HSE predicts that AlB2-type ScB2 [P6/mmm] (+1.6% biaxial strain in the (0001) plane) has a density of electronic states g(E) within roughly 0.2 eV on either side of the Fermi level of 0.216 states/eV per atom, an avg. Fermi velocity v_F of 7.439 10⁵ m/s, a strain energy per atom of 8.756 meV per atom and an average in-plane stress (σ_xx + σ_yy)/2 (tensile > 0) of 8.553 GPa.

DFT-LDA predicts that Ca2Au [Cmce] (uniaxially strained by -0.5% along [100]) has a density of electronic states g(E) within roughly 0.2 eV on either side of the Fermi level of 0.802 states/eV per atom.

r²SCAN predicts that HfTaW2Mo4 [P4/mmm] has a density of electronic states g(E) within roughly 0.2 eV on either side of the Fermi level of 0.561 states/eV per atom.

HSE predicts that TiGeSi [Fdd2] has a density of electronic states g(E) within roughly 0.2 eV on either side of the Fermi level of 0.265 states/eV per atom.

r²SCAN predicts that ZnV2Ga4 [I4/mmm] has a density of electronic states g(E) within roughly 0.2 eV on either side of the Fermi level of 0.428 states/eV per atom.

BEEF-vdW predicts that TaNi6Tl [P4/mmm] has a density of electronic states g(E) within roughly 0.2 eV on either side of the Fermi level of 0.199 states/eV per atom.

vdW-DF-cx predicts that Mo3S4Se2 [Cm] (lattice parameters set to Hf3S4Se2 values) has a density of electronic states g(E) within roughly 0.2 eV on either side of the Fermi level of 0.802 states/eV per atom, a near-E_F spin polarization of 11.81 % and a largest local spin magnetic moment μ_spin of 0.770 Bohr magnetons.

HSE predicts that Co2NiSi3 [C2/m] has a density of electronic states g(E) within roughly 0.2 eV on either side of the Fermi level of 0.323 states/eV per atom.

r2SCAN+D3(BJ) predicts that NbMoSSe3 [P3m1] has a density of electronic states g(E) within roughly 0.2 eV on either side of the Fermi level of 0.450 states/eV per atom.

vdW-DF3-opt1 predicts that TaHf2S2Se4 [P3m1] has a density of electronic states g(E) within roughly 0.2 eV on either side of the Fermi level of 0.325 states/eV per atom.

vdW-DF3-opt1 predicts that 1T-TiS2 (uniaxially strained by -1% along [11-20]) has a density of electronic states g(E) within roughly 0.2 eV on either side of the Fermi level of 0.196 states/eV per atom, an avg. Fermi velocity v_F of 3.199 10⁵ m/s, a strain energy per atom of 0.780 meV per atom and a stress along the uniaxial loading direction (positive for tension) of -1.378 GPa.

LDA (VWN) predicts that SrMgZnAl [F-43m] (under an applied pressure of 1.5 GPa) has a density of electronic states g(E) within roughly 0.2 eV on either side of the Fermi level of 0.351 states/eV per atom and an avg. Fermi velocity v_F of 8.384 10⁵ m/s.

r2SCAN+rVV10 predicts that Au3In [Pm-3m] has a density of electronic states g(E) within roughly 0.2 eV on either side of the Fermi level of 0.295 states/eV per atom and an avg. Fermi velocity v_F of 12.55 10⁵ m/s.

WC gives Ir3PtCu4 [P4/mmm] (lattice parameters set to Ir3PtAl4 values) a density of electronic states g(E) within roughly 0.2 eV on either side of the Fermi level of 1.636 states/eV per atom.

vdW-DF2 predicts that Ti2Ge [P-62m] has a density of electronic states g(E) within roughly 0.2 eV on either side of the Fermi level of 0.712 states/eV per atom.

r2SCAN+D3(BJ) gives Ag2Ga2SSe3 [R3m] a density of electronic states g(E) within roughly 0.2 eV on either side of the Fermi level of 0.652 states/eV per atom.

GGA-PBEsol gives Y2Ru2GeSi [P4mm] (under an applied pressure of 4 GPa) a density of electronic states g(E) within roughly 0.2 eV on either side of the Fermi level of 0.705 states/eV per atom.

MS1 gives Nb3MoCo2 [Fmm2] a density of electronic states g(E) within roughly 0.2 eV on either side of the Fermi level of 0.892 states/eV per atom.

LDA+SOC gives Sn2CGe [P63mc] ((10-10) biaxial strain, ε = -2.4%) a density of electronic states g(E) within roughly 0.2 eV on either side of the Fermi level of 0.182 states/eV per atom.

HSE predicts that CoMgSb [F-43m] has a density of electronic states g(E) within roughly 0.2 eV on either side of the Fermi level of 0.597 states/eV per atom, an avg. Fermi velocity v_F of 6.771 10⁵ m/s, a G_VRH of 48.53 GPa, an E_Hill of 125.2 GPa, a C11 of 171.8 GPa and a C12 of 62.86 GPa.

r2SCAN+D3(BJ)+SOC predicts that Nb2ZnCl6 [C2/m] (lattice parameters set to Nb2CdCl6 values) has a density of electronic states g(E) within roughly 0.2 eV on either side of the Fermi level of 0.276 states/eV per atom.

r²SCAN gives Nb3W [Pm-3n] a density of electronic states g(E) within roughly 0.2 eV on either side of the Fermi level of 1.189 states/eV per atom.

GGA-PBEsol gives NbMn4In [F-43m] a density of electronic states g(E) within roughly 0.2 eV on either side of the Fermi level of 1.100 states/eV per atom, a near-E_F spin polarization of 40.81 %, a G_VRH of 84.76 GPa, an E_Hill of 225.3 GPa, a C11 of 327.8 GPa and a C12 of 165.9 GPa.

vdW-DF-cx predicts that TaMo2Si2C5 [P3m1] has a density of electronic states g(E) within roughly 0.2 eV on either side of the Fermi level of 0.444 states/eV per atom.